* SiO2 on Si(001) (model 4), O atom (bonded to 2 Si at 1.63 to 1.66 Å with an angle of 133°; 1.2 Å into the Si from the interface) in a stack: hybrid DFT (HSE06) (remark: one small model of the interface) ground-state intrinsic atomic orbital (IAO) charge on the oxygen atom -0.90 e